Computed values

amorphous form of InGaZnO₄, O atom (of a hydroxyl; neighbours Ga at 1.88 Å (which has 4 O), Zn at 2.28 Å (5 O), In at 2.31 Å (3 O); H at 1.021 Å; 1.02 Å from the defect) at interstitial H (charge -1; as a hydroxyl; nearest metals Ga at 2.3 Å, Ga at 2.5 Å, Zn at 2.8 Å, In at 2.9 Å and In at 3.0 Å); HSE06 on r2SCAN geometries (remark: such values missed their lab check; a learned potential made the glass; it may ionize in a larger cell; metals trap two of the electrons, and in HSE06 such forms are almost never as stable as charge +1; includes a lasting rearrangement of the glass); ¹⁷O C_Q: -4.00 MHz; quadrupolar asymmetry parameter η_Q: 0.53
In-Ga-Zn oxide (amorphous, 2:1:1 metal atomic ratio), O atom (bonded to 3 Ga at 1.86 to 1.97 Å), quenched structure 2, no defects; r2SCAN with semicore states (remark: such values missed their lab check; a learned potential made the glass); ¹⁷O C_Q: 4.91 MHz
amorphous Ga2O3, O atom (bonded to 4 Ga at 1.91 to 2.23 Å), defect-free, quenched sample 3; LAK on r2SCAN geometries (remark: such values missed their lab check; a learned potential made the glass); ¹⁷O C_Q: 2.24 MHz